| compound | space group | method | absorption cross section per unit volume of a small sphere in water from 400 to 700 nm [μm²/μm³] | absorption cross section per unit volume of a small sphere in water from 700 to 1350 nm [μm²/μm³] |
|---|---|---|---|---|
| EuAl2 | Fd-3m | r²SCAN | 15 | 5.4 |
| RhIrPt2 | No. 25 | r²SCAN | 7.6 | 1.5 |
| LaMg2InGa | No. 107 | r²SCAN | 17 | 5.0 |
| BaAuSn2 | No. 63 | r²SCAN | 17 | 7.6 |